Computed values

CdMgF$_{4}$ in P4/mmm, no. 123 / DFT (PBEsol) (remark: doubtful: the cell and its end members may not have kept one structure) / formation energy referenced to the Fm$\bar{3}$m phases of CdF$_{2}$ and MgF$_{2}$ 33.04 meV per atom
Mg3CdF8 in Pm-3m / DFT (PBEsol) (remark: doubtful: the cell and its end members may not have kept one structure) / formation energy referenced to the Fm$\bar{3}$m phases of CdF$_{2}$ and MgF$_{2}$ 31.46 meV per atom